Computed values

When Cu2CdSiTeSe3 (Cm) (species: Se, start: crystal) is calculated with r²SCAN+rVV10 (remark: the crystal is unstable), the mean energy to give off all its Se as a solid is 0.60 eV per Se atom.